{"formula": "Au5Ca6P", "sg": "Cmmm", "xc": "DFT (r2SCAN)", "resistivity times mean free path along worst axis [×10⁻¹⁶ Ω m²]": 34.9}
{"formula": "Ta2CrSe6", "sg": "C2/m", "xc": "r2SCAN+rVV10", "resistivity times mean free path along worst axis [×10⁻¹⁶ Ω m²]": 330, "spin polarisation of current [%]": -38}
{"formula": "In3PtLa6", "sg": "Pnnm", "xc": "DFT (r2SCAN)", "resistivity times mean free path along worst axis [×10⁻¹⁶ Ω m²]": 40.5}
{"formula": "Cu4LaGeP2", "sg": "P4/nmm", "xc": "DFT (r2SCAN)", "resistivity times mean free path along worst axis [×10⁻¹⁶ Ω m²]": 18.6}